Crystal; Symmetry; Theory; Remark; Result
ZrVGe2; P21/m; r2SCAN; -; magnetic moment 0.00 μB/atom
tetragonal AsCoNa; P4/nmm; r2SCAN; -; "volumetric mass density 4.98 g cm⁻³; formation energy ΔEcp relative to the most competing phases 19 meV atom⁻¹; cohesive energy (E_coh) 3.22 eV atom⁻¹; total DOS at the Fermi energy 0.64 per eV per atom"
rhombohedral Hf3P4; R-3m; r²SCAN+rVV10; -; volume 19.2 Å^3/atom
monoclinic HfLaMnO5; P21; r²SCAN+U; -; "volumetric mass density 7.07 g cm⁻³; formation energy ΔEcp relative to the most competing phases 65 meV atom⁻¹"
triclinic CPt; P-1; r²SCAN+rVV10; -; magnetic moment 0.00 μB/atom
trigonal Ga2S4Ti; P-3m1; r²SCAN+rVV10; -; volume 20.3 Å^3/atom
orthorhombic Fe3GaO6; Pna21; HSE06; -; magnetic moment 0.50 μB/atom
HgSnAs2; R-3m; r²SCAN+rVV10; -; heat of formation 0.06 eV atom⁻¹
Ti3MoN5; Amm2; r2SCAN; -; magnetic moment 0.00 μB/atom
monoclinic Cl3CrH4N; Cc; r²SCAN+rVV10; -; "volumetric mass density 2.37 g cm⁻³; cohesive energy (E_coh) 3.38 eV atom⁻¹"
trigonal ErFe3N4; P3121; r2SCAN; -; "volumetric mass density 6.85 g cm⁻³; formation energy ΔEcp relative to the most competing phases 122 meV atom⁻¹"
tetragonal Al2CoSe4; P-42c; r²SCAN+rVV10; -; volume 23.3 Å^3/atom
rhombohedral AlB2Ba2F14Li(10-14) slab; R3; r2SCAN; -; surface energy σ 0.42 J m-2
orthorhombic HfO5SnZr; Pnma; r²SCAN+rVV10; -; "volumetric mass density 7.41 g cm⁻³; formation energy ΔEcp relative to the most competing phases 73 meV atom⁻¹; cohesive energy (E_coh) 6.97 eV atom⁻¹"
IrSiO4; P21; PET-MAD, harmonic, on a structure that the potential relaxed and DFT didn't; -; "lowest zone-center optical phonon frequency (MLIP, imaginary shown as negative) 32 cm^-1; MLIP highest zone-center phonon frequency without the non-analytical correction 1212 cm^-1; minimum phonon frequency over cell-doubling q-points with a machine-learned interatomic potential (negative values denote imaginary frequencies) 8 cm^-1; imaginary soft-mode frequency from an ML potential (most negative value, 0 if none) 0 cm^-1; upper limit of the phonon spectrum predicted by an ML potential 1212 cm^-1; ⟨ωph⟩ (ML potential) 483 cm^-1"
CaMn3O4; Pmn21; HSE06; -; heat of formation -2.16 eV atom⁻¹
trigonal GaN4Sc3; P3m1; r2SCAN; -; volume 11.4 Å^3/atom
rhombohedral Cr2MnTe6V; R-3; r2SCAN; -; heat of formation -0.49 eV atom⁻¹
Pb2MgIrO6; C2/m; HSE06; -; "computed smallest direct gap 1.28 eV; volumetric mass density 9.69 g cm⁻³; formation energy ΔEcp relative to the most competing phases 76 meV atom⁻¹"
monoclinic FNbO4Se; P21/c; r²SCAN+rVV10; -; volume 14.0 Å^3/atom
orthorhombic BCTh2(111) slab; Cmcm; r2SCAN; -; electron work function 2.54 eV
orthorhombic CsNa2P3Rb2Si; Cmce; LAK; -; magnetic moment 0.00 μB/atom
monoclinic BiMnRhSe4; P21/m; r²SCAN+rVV10; -; "volumetric mass density 6.69 g cm⁻³; formation energy ΔEcp relative to the most competing phases 122 meV atom⁻¹; cohesive energy (E_coh) 3.73 eV atom⁻¹"
tetragonal Ca2GaN4Nb; I-4; r2SCAN; -; magnetic moment 0.00 μB/atom
trigonal IrO6Pt2; P-31m; HSE06; -; computed smallest direct gap 1.71 eV
orthorhombic SSeZn2(320) slab; Pna21; r2SCAN; -; surface energy σ 0.43 J m-2
trigonal BaCrMnO6; P-3m1; r²SCAN+U; the magnetic order is undecided; magnetic moment 0.33 μB/atom
Cu3NbO4; P-1; r2SCAN; -; heat of formation -1.52 eV atom⁻¹
monoclinic C2O5Zr; C2/c; PET-MAD, harmonic, on a structure that the potential relaxed and DFT didn't; -; "lowest zone-center optical phonon frequency (MLIP, imaginary shown as negative) 60 cm^-1; MLIP highest zone-center phonon frequency without the non-analytical correction 1648 cm^-1; minimum phonon frequency over cell-doubling q-points with a machine-learned interatomic potential (negative values denote imaginary frequencies) 27 cm^-1; imaginary soft-mode frequency from an ML potential (most negative value, 0 if none) 0 cm^-1; upper limit of the phonon spectrum predicted by an ML potential 1745 cm^-1; ⟨ωph⟩ (ML potential) 571 cm^-1"
monoclinic C2CaFe; Cc; r2SCAN; -; "maximum magnetic moment on an individual atom 1.97 Bohr magnetons; μ0M 0.00 T; energy gain of the FM state over the most stable alternative spin configuration -2.7 meV per magnetic atom"
LiNbO3-type MnO3Sn; -; r2SCAN; -; heat of formation -1.86 eV atom⁻¹
orthorhombic BCoZn; Cmcm; r2SCAN; -; volume 9.9 Å^3/atom